First-principles data

Formula; Space group; Case; Method; Remark; Result
α-SnO; P4/nmm; N_i; HSE06 + a hydrogenic model with r2SCAN's band mass; "an unsure finite-size correction; a lower state may be missing; this method missed its lab check"; "trap level Et − Ev (0/-1) 0.11 eV; trap depth Ec − Et (0/-1) 0.23 eV"
Ru atom inserted into amorphous SiOCN containing 11% H; -; mean over cells' lowest sites; r2SCAN+rVV10 on r2SCAN geometries; "not checked against measurements; the glass is a bond-switching model"; "trap level Et − Ev (+2/+1) 0.27 eV; trap level Et − Ev (+1/0) 1.20 eV; trap level Et − Ev (0/-1) 2.78 eV"
Si2CN4; Aea2; Al_C; G0W0@r2SCAN + r2SCAN relaxation energies; "the host's gap may be too narrow; not converged with the cell's size; not checked against measurements"; trap level Et − Ev (0/-1) 2.71 eV
vacancy of S in unsupported monolayer SnS in the puckered phase; -; -; DFT-HSE06; such values missed their lab check; "trap level Et − Ev (+1/0) 0.83 eV; trap depth Ec − Et (+1/0) 1.40 eV; defect level ε(+1/0) with respect to the vacuum level -4.38 eV; trap level Et − Ev (0/-1) 1.88 eV; trap depth Ec − Et (0/-1) 0.35 eV; defect level ε(0/-1) with respect to the vacuum level -3.33 eV"
4H-SiC; P63mc; interstitial Ag; DD-RSH-CAM + a hydrogenic model with r2SCAN's band mass; "a lower state may be missing; less sure for a partly filled d or f shell; this method missed its lab check"; "trap level Et − Ev (+1/0) 3.29 eV; trap depth Ec − Et (+1/0) 0.05 eV"
ferroelectric LiTaO3; R3c; S on O's site; DFT-HSE06; the host's gap is unsure; "trap level Et − Ev (+4/+2) 2.34 eV; trap depth Ec − Et (+4/+2) 3.15 eV; trap level Et − Ev (+2/0) 2.70 eV; trap depth Ec − Et (+2/0) 2.78 eV"
GaSb; -; Cl_Sb; DFT-HSE06; "an unsure finite-size correction; spin-orbit coupling matters here, and is left out; a charge may not be stable"; "trap level Et − Ev (0/-1) 0.74 eV; trap depth Ec − Et (0/-1) 0.14 eV; trap level Et − Ev (-1/-2) 0.87 eV; trap depth Ec − Et (-1/-2) 0.01 eV"
monoclinic HfO2; P21/c; Pb on Hf's site, net spin 1 μB at charge +1 and 0 μB at charge 0; DD-r2SCAN; the host itself traps this carrier about as well; "trap level Et − Ev (+1/0) 0.67 eV; trap depth Ec − Et (+1/0) 5.91 eV"
sinoite (Si2N2O); -; V_N, net spin 0 μB at charge +1 and 1 μB at charge 0; DD-r2SCAN; the same atoms are lower as another defect; "trap level Et − Ev (+1/0) 3.82 eV; trap depth Ec − Et (+1/0) 4.23 eV"
adatom of S on the S face on free-standing monolayer WSSe (Janus 2H); -; -; dielectric-dependent range-separated hybrid r2SCAN; such values missed their lab check; "trap level Et − Ev (0/-1) 2.77 eV; trap depth Ec − Et (0/-1) -0.01 eV; defect level ε(0/-1) with respect to the vacuum level -3.34 eV"
Se-site N in free-standing 1T-SnSe2 single layer; -; -; rev-vdW-DF2; such values missed their lab check; "trap level Et − Ev (0/-1) 0.49 eV; trap depth Ec − Et (0/-1) 0.23 eV; defect level ε(0/-1) with respect to the vacuum level -5.69 eV"
corundum-type Ga2O3; -; Ag_Ga; r2SCAN with HSE06 band edges; "less sure for a partly filled d or f shell; the host's gap may be too narrow"; "trap level Et − Ev (+2/+1) 1.16 eV; trap depth Ec − Et (+2/+1) 3.47 eV; trap level Et − Ev (+1/0) 1.59 eV; trap depth Ec − Et (+1/0) 3.05 eV; trap level Et − Ev (0/-1) 2.78 eV; trap depth Ec − Et (0/-1) 1.85 eV"
Cu on S's site in free-standing monolayer 2H-WS2; -; -; DFT-HSE06; such values missed their lab check; "trap level Et − Ev (+1/0) 0.82 eV; trap depth Ec − Et (+1/0) 1.54 eV; defect level ε(+1/0) with respect to the vacuum level -5.30 eV; trap level Et − Ev (0/-1) 1.90 eV; trap depth Ec − Et (0/-1) 0.46 eV; defect level ε(0/-1) with respect to the vacuum level -4.21 eV"
tetragonal PbTiO3; P4mm; As_Pb; DD-RSH-CAM; "a lower state may be missing; a charge may not be stable; this method missed its lab check"; "trap level Et − Ev (0/-1) 3.80 eV; trap depth Ec − Et (0/-1) 0.08 eV"
oxygen interstitial defect in a-Ga-Zn-O, Ga/Zn = 1/2; -; at a site where it rests at charge 0 as a peroxide ion, with O bonded to Ga at 1.89 Å, Zn at 2.03 Å, and O bonded to Zn at 2.05 Å, Zn at 2.23 Å, Zn at 2.24 Å; DFT-r2SCAN; "a learned potential made the glass; not checked against measurements, and a related check on crystals missed; one site in one model"; trap level Et − Ev (0/-2) 0.41 eV
anosovite-type Ta3N5; -; Cr_i; r2SCAN with HSE06 band edges; "a lower state may be missing; less sure for a partly filled d or f shell"; "trap level Et − Ev (+4/+3) 0.43 eV; trap depth Ec − Et (+4/+3) 1.84 eV; trap level Et − Ev (+3/+2) 1.11 eV; trap depth Ec − Et (+3/+2) 1.16 eV; trap level Et − Ev (+2/+1) 2.08 eV; trap depth Ec − Et (+2/+1) 0.19 eV"
interstitial C inside the layer in free-standing monolayer InSe; -; -; r2SCAN+rVV10; "the same atoms are lower as another defect; such values missed their lab check"; "trap level Et − Ev (+1/0) 0.61 eV; trap depth Ec − Et (+1/0) 1.47 eV; defect level ε(+1/0) with respect to the vacuum level -5.66 eV; trap level Et − Ev (0/-1) 1.46 eV; trap depth Ec − Et (0/-1) 0.61 eV; defect level ε(0/-1) with respect to the vacuum level -4.81 eV"
rhombohedral LaAlO3; R-3c; Cl on O's site; DD-RSH-CAM + a hydrogenic model with r2SCAN's band mass; "r2SCAN misplaces the host's 4f levels; the host's gap may be too wide; this method missed its lab check"; "trap level Et − Ev (+1/0) 6.37 eV; trap depth Ec − Et (+1/0) 0.01 eV"
C; Fd-3m; Cu on C's site; DFT-HSE06; "less sure for a partly filled d or f shell; the host's gap may be too narrow; this method missed its lab check"; "trap level Et − Ev (+1/0) 0.78 eV; trap depth Ec − Et (+1/0) 4.52 eV; trap level Et − Ev (0/-1) 2.74 eV; trap depth Ec − Et (0/-1) 2.56 eV; trap level Et − Ev (-1/-2) 4.00 eV; trap depth Ec − Et (-1/-2) 1.30 eV"
an adatom of Pd on free-standing monolayer h-BN; -; -; r2SCAN+rVV10 + spin-orbit coupling; "its spin or shape changed in this method; such values missed their lab check"; "trap level Et − Ev (+1/0) -0.08 eV; defect level ε(+1/0) with respect to the vacuum level -6.12 eV; trap level Et − Ev (0/-1) 4.38 eV; defect level ε(0/-1) with respect to the vacuum level -1.66 eV"
N_S adjacent to V_S in the same S plane, free-standing 2H-MoS2 single layer; -; -; r2SCAN+rVV10; such values missed their lab check; "trap level Et − Ev (+1/0) -0.10 eV; trap depth Ec − Et (+1/0) 1.87 eV; defect level ε(+1/0) with respect to the vacuum level -6.26 eV; trap level Et − Ev (0/-1) 0.82 eV; trap depth Ec − Et (0/-1) 0.94 eV; defect level ε(0/-1) with respect to the vacuum level -5.34 eV"
InGaZnO4; P2/m; Li_Zn–Sn_Ga center, with its cations ordered, in its lowest form at each charge; DD-r2SCAN; "the pair may not be bound; not checked against measurements"; "trap level Et − Ev (+2/+1) 0.65 eV; shift per unit pressure of the (+2/+1) defect level measured from the valence band edge, ET − EV -28 meV/GPa; shift per unit pressure of the (+2/+1) trap depth measured from the conduction band edge, EC − ET 51 meV/GPa"
Pt adatom defect in free-standing monolayer MoSe2 (2H phase); -; -; dielectric-dependent range-separated hybrid r2SCAN; such values missed their lab check; "trap level Et − Ev (+1/0) 0.11 eV; trap depth Ec − Et (+1/0) 2.32 eV; defect level ε(+1/0) with respect to the vacuum level -5.87 eV; trap level Et − Ev (0/-1) 2.29 eV; trap depth Ec − Et (0/-1) 0.15 eV; defect level ε(0/-1) with respect to the vacuum level -3.70 eV"
O2-for-Se substitution in a free-standing octahedral (1T) HfSe2 monolayer; -; -; dielectric-dependent range-separated hybrid r2SCAN; "depends on the cell's size; the same atoms are lower as another defect; one charge is never the lowest in HSE06 (negative U); such values missed their lab check"; "trap level Et − Ev (0/-1) 1.29 eV; trap depth Ec − Et (0/-1) 0.76 eV; defect level ε(0/-1) with respect to the vacuum level -5.20 eV"